First-principles data

Q: What does r²SCAN-D4//ωB97X-D3(BJ) give for the gas-phase dissociative ionization e⁻ + InMe(NHtBu) → In(NHtBu)⁺ + CH3 + 2 e⁻ (remark: not checked against measurements)?
A: The thermochemical threshold energy at 0 K is 7.79 eV.

Q: What does B2GP-PLYP-D3(BJ)//ωB97X-D3(BJ) give for the gas-phase dissociative ionization e⁻ + 1-C4F8 → CF2CFCF2⁺ + CF3 + 2 e⁻ (parent molecule: octafluoro-1-butene) (remark: this method's mean absolute error is over its lab check's limit)?
A: The thermochemical threshold energy at 0 K is 11.37 eV.

Task: estimate the PBE0-D3(BJ)//ωB97X-D3(BJ) result for the gas-phase ion-pair formation e⁻ + ZrF4(PMe3) → ZrF3(PMe3)⁺ + F⁻ + e⁻ (remark: not checked against measurements).
Answer: thermochemical threshold energy at 0 K 8.74 eV

Q: What does PBE0-D3(BJ)//ωB97X-D3(BJ) give for the gas-phase dissociative ionization e⁻ + HNO → NO + H⁺ + 2 e⁻ (remark: not checked against measurements)?
A: The thermochemical threshold energy at 0 K is 15.51 eV.

Q: What does B2GP-PLYP-D3(BJ)//ωB97X-D3(BJ) give for dissociative attachment (e + GeF → Ge⁻ + F, gas phase) (remark: not checked against measurements)?
A: The thermochemical threshold energy at 0 K is 4.10 eV.

Q: What does r²SCAN-D4//ωB97X-D3(BJ) give for the capture of a free electron by vapor-phase Cr(CO)4 with dissociation to Cr(CO)3⁻ + CO (remark: not checked against measurements; the double hybrid and the other functionals disagree; a ground state's spin is unsure)?
A: The thermochemical threshold energy at 0 K is 0.36 eV.

Task: estimate the PBE0-D3(BJ)//ωB97X-D3(BJ) result for the ionizing collision of an electron with a free AlF molecule yielding Al + F⁺ + 2e (remark: not checked against measurements).
Answer: thermochemical threshold energy at 0 K 24.13 eV

Task: estimate the PBE0-D3(BJ)//ωB97X-D3(BJ) result for the gas-phase dissociative electron attachment e⁻ + Mo(CNMe) → Mo + CNMe⁻ (as loosely held pieces) (CNMe: methyl isocyanide) (remark: not checked against measurements; a ground state's spin is unsure).
Answer: thermochemical threshold energy at 0 K 1.11 eV

Q: What does B2GP-PLYP-D3(BJ)//ωB97X-D3(BJ) give for NbCl2⁺ formation from gas-phase NbCl3 (e⁻ + NbCl3 → NbCl2⁺ + Cl + 2e⁻) (remark: not checked against measurements)?
A: The thermochemical threshold energy at 0 K is 12.34 eV.

Q: What does r²SCAN-D4//ωB97X-D3(BJ) give for the gas-phase dissociative ionization e⁻ + CFCl → CF⁺ + Cl + 2 e⁻?
A: The thermochemical threshold energy at 0 K is 12.94 eV.

Task: estimate the ωB97M-V//ωB97X-D3(BJ) result for the gas-phase dissociative ionization e⁻ + SnMe(OMe) → Sn(OMe)⁺ + CH3 + 2 e⁻ (remark: not checked against measurements).
Answer: thermochemical threshold energy at 0 K 8.90 eV

Task: estimate the r²SCAN-D4//ωB97X-D3(BJ) result for the gas-phase dissociative ionization e⁻ + CpH → Cp + H⁺ + 2 e⁻ (parent molecule: cyclopentadiene).
Answer: thermochemical threshold energy at 0 K 16.86 eV

Q: What does ωB97M-V//ωB97X-D3(BJ) give for the dipolar dissociation (DD) channel e⁻ + AlH2(SH) → H⁻ + [AlH(SH)]⁺ + e⁻ (gas phase) (remark: not checked against measurements)?
A: The thermochemical threshold energy at 0 K is 9.86 eV.

Task: estimate the CCSD(T)//ωB97X-D3(BJ) result for the gas-phase dissociative ionization e⁻ + InMe2Cl → InMe2⁺ + Cl + 2 e⁻ (remark: not checked against measurements).
Answer: thermochemical threshold energy at 0 K 10.17 eV

Q: What does B2GP-PLYP-D3(BJ)//ωB97X-D3(BJ) give for the gas-phase reaction e + Ni(CO)2(NH3) → CO⁺ + Ni(CO)(NH3) + 2e (remark: not checked against measurements)?
A: The thermochemical threshold energy at 0 K is 15.42 eV.

Task: estimate the B2GP-PLYP-D3(BJ)//ωB97X-D3(BJ) result for the gas-phase DEA pathway from LaCl2(NCO) to the fragment anion NCO⁻ and its neutral counterpart LaCl2 (remark: not checked against measurements).
Answer: thermochemical threshold energy at 0 K 1.71 eV

Q: What does r²SCAN-D4//ωB97X-D3(BJ) give for the gas-phase dissociative ionization e⁻ + ZrCl3(StBu) → ZrCl2(StBu) + Cl⁺ + 2 e⁻ (remark: not checked against measurements)?
A: The thermochemical threshold energy at 0 K is 18.11 eV.

Q: What does ωB97M-V//ωB97X-D3(BJ) give for the gas-phase dipolar dissociation e⁻ + AgCl(PH3) → AgCl⁻ + PH3⁺ + e⁻ (remark: not checked against measurements)?
A: The thermochemical threshold energy at 0 K is 9.66 eV.

Q: What does CCSD(T)//ωB97X-D3(BJ) give for the gas-phase dissociative electron attachment e⁻ + ReO3(OMe) → ReO3 + OCH3⁻ (remark: not checked against measurements; some of this molecule's thresholds have a large triples correction)?
A: The thermochemical threshold energy at 0 K is 2.66 eV.

Task: estimate the ωB97M-V//ωB97X-D3(BJ) result for the gas-phase dissociative ionization e⁻ + GaMe3 → GaMe2⁺ + CH3 + 2 e⁻ (remark: not checked against measurements).
Answer: thermochemical threshold energy at 0 K 9.12 eV

Task: estimate the CCSD(T)//ωB97X-D3(BJ) result for the gas-phase ion-pair dissociation e⁻ + CoOI2 → CoOI⁺ (rearranged) + I⁻ + e⁻ (remark: not checked against measurements; a ground state's spin is unsure).
Answer: thermochemical threshold energy at 0 K 7.19 eV

Task: estimate the ωB97M-V//ωB97X-D3(BJ) result for the gas-phase dissociative electron attachment e⁻ + Nb(NtBu)(OH) → Nb(NtBu)⁻ + OH (remark: not checked against measurements; a ground state's spin is unsure).
Answer: thermochemical threshold energy at 0 K 3.95 eV

Q: What does B2GP-PLYP-D3(BJ)//ωB97X-D3(BJ) give for the gas-phase dissociative ionization e⁻ + iPrOH → iPr⁺ + OH + 2 e⁻ (parent molecule: isopropanol) (remark: this method's mean absolute error is over its lab check's limit)?
A: The thermochemical threshold energy at 0 K is 11.25 eV.

Q: What does r²SCAN-D4//ωB97X-D3(BJ) give for the SiF2⁻ + F dissociation channel of electron attachment to an isolated SiF3 molecule (remark: not checked against measurements)?
A: The thermochemical threshold energy at 0 K is 4.29 eV.